tetragonal MgPd2Cu (space group P4/mmm, no. 123) by mBEEF => N(E) within ~0.4 eV of EF 0.253 states/eV per atom
monoclinic Y4BiAs2Se (space group P2/m, no. 10) by rev-vdW-DF2 => N(E) within ~0.4 eV of EF 0.275 states/eV per atom
TiGaAl (space group I41/amd), neutral Ti-on-Al antisite, 24-atom cell by LDA => N(E) within ~0.4 eV of EF 0.568 states/eV per atom
tetragonal TiCoAl (space group I4mm, no. 107) by r²SCAN => N(E) within ~0.4 eV of EF 0.892 states/eV per atom
orthorhombic Sc3Se (space group Pnma, no. 62), neutral V_Se, periodic cell with 32 atoms by HSE => N(E) within ~0.4 eV of EF 0.720 states/eV per atom
AgAl7 (space group Fm-3m) by r2SCAN+D3(BJ) => N(E) within ~0.4 eV of EF 0.319 states/eV per atom
hexagonal Nb4Co6SiGe (space group P-6m2, no. 187) by r²SCAN => N(E) within ~0.4 eV of EF 1.065 states/eV per atom
SrCuSb (space group P63/mmc), Lu substituting for Sr, 25% Lu by GGA-PBEsol => N(E) within ~0.4 eV of EF 0.333 states/eV per atom
tetragonal Mg4Sc5Ni (space group P4/mmm, no. 123) by MS-B86bl => N(E) within ~0.4 eV of EF 0.894 states/eV per atom
tetragonal SrScSb (space group P4/nmm, no. 129), Mg_Sc, sublattice concentration 1/8 by mBEEF => N(E) within ~0.4 eV of EF 0.919 states/eV per atom
orthorhombic Ta4NbV3C8 (space group Pmm2, no. 25), neutral v_Ta (site 1 of 3), periodic cell with 32 atoms by GGA-PBEsol => N(E) within ~0.4 eV of EF 0.373 states/eV per atom
RuCo3 (space group P-6m2), neutral Ru-on-Co antisite (next to 9 Co and 3 Ru), 36-atom cell by r²SCAN => N(E) within ~0.4 eV of EF 0.998 states/eV per atom, DOS spin polarization near EF -29.07 %, cell spin magnetic moment 46.01 μ_B, largest single-site spin moment (m_max) 1.944 μ_B
SrLaRh2N2 (space group P-4m2) by HSE => N(E) within ~0.4 eV of EF 0.290 states/eV per atom
Sr4Pd5Zn3 (space group P-6m2), Au substituting for Pd (site 2 of 4), 1 in 15 by HISS => N(E) within ~0.4 eV of EF 0.333 states/eV per atom
hexagonal TiCoSi (space group P-62m, no. 189), Pt_Si (next to 3 Co and 6 Ti), sublattice concentration 1/9 by r2SCAN+SOC (remark: doubtful: the average over energy may be far from the value at the Fermi level itself, and can even change the other way) => N(E) within ~0.4 eV of EF 0.670 states/eV per atom
triclinic In3S4 (space group P-1, no. 2), P_S (5-fold site), sublattice concentration 1/20 by BEEF-vdW (remark: doubtful: the cells may differ in a second way, such as a distortion that only some of them made, so their differences needn't come from the stated change) => N(E) within ~0.4 eV of EF 0.146 states/eV per atom